tetragonal bismuthyl bromide in P4/nmm, ultrathin sheet, 1 layer thick
functional: mTASK
ionization potential: 7.67 eV
lab value: BiOBr (P4/nmm): ionisation energy 5.94 eV (as-prepared powder, UPS)

monoclinic chlorothiodithiazyl chloride in P2$_{1}$, ultrathin sheet, 2L
functional: TASK
remark: doubtful
ionization potential: 6.25 eV

tetragonal KNaSmTaO$_{5}$ in P4/nmm, (100) surface plane, t$_{film}$ = 8.5 Å
functional: r2SCAN
remark: doubtful: the cells may differ in a second way, such as a distortion that only some of them made, so their differences needn't come from the stated change
ionization potential: 3.27 eV

orthorhombic Ba$_{2}$HgSbBi in Cmc2$_{1}$, (100) surface plane, t$_{film}$ = 9.8 Å
functional: PBEsol
ionization potential: 3.71 eV